Computed values

r2SCAN+D3(BJ)+SOC predicts that a sheet of ZnBi2F12 (P-1) (1 layer) has an energy of formation of -2.0 eV per atom.